Simulation summary

1. BaZnIn (C2/m), (010) surface, 5.0 Å film: LDA density of states within about 0.2 eV of the Fermi level 0.750 states/eV per atom
2. TiSn4Se10 (P-3m1), neutral Se vacancy (site 5 of 5), 45-atom cell, from the pure elements: r2SCAN+D3(BJ) formation energy 1.52 eV
3. Rb2PtTe2 (Immm): LDA calculated smallest direct gap 1.231 eV
4. trigonal BeCdHgS3 (beryllium cadmium mercury sulfide) (P3m1), neutral S monovacancy (VS) (next to 3 Cd and 1 Hg), 24-site supercell: CAM-B3LYP calculated widest gap near the Fermi level 4.865 eV, calculated gap between filled and empty levels 4.865 eV
5. (11-20) trigonal Cd2PbSTe2 surface (P3m1), 4.7 Å thin film: HSE06 calculated smallest direct gap 2.881 eV
6. monoclinic MgCdTe2 (magnesium cadmium telluride) (C2/m), (010) slab, 10.5 Å thin film: BLYP work function 4.54 eV
7. (11-20) rhombohedral Co-Pd-Ni compound CoPdNi5 surface (R3m), 5.0 Å thin film: PBEsol density of states within about 0.2 eV of the Fermi level 1.729 states/eV per atom, spin polarisation near the Fermi level -79.46 %, largest spin moment on one atom 1.932 μB
8. tetragonal Mg-Mn-Au compound Mg2MnAu9 (P4/mmm), neutral Mg on the Au site (MgAu) (site 1 of 4), 24-site supercell: r2SCAN (remark: doubtful) density of states within about 0.4 eV of the Fermi level 0.294 states/eV per atom